First-principles data

cubic Sc2O3 (space group Ia-3), aluminum substituting for scandium, charge 0, on the Sc site with 6 O at 2.12 Å, atom: Sc with 6 O at 2.11 to 2.13 Å, 4.9 Å from the defect; r²SCAN ΔSCF (remark: such values missed their lab check, which had only other elements); core-level Sc 2p binding-energy shift (relative to the same site in the perfect crystal) 0.03 eV; core-level Sc 2p binding-energy shift (relative to the mean over Sc's sites in the perfect crystal) 0.10 eV; initial-state part of the Sc 2p shift (relative to the same site in the perfect crystal) 0.04 eV; final-state (screening) part of the Sc 2p shift (relative to the same site in the perfect crystal) -0.01 eV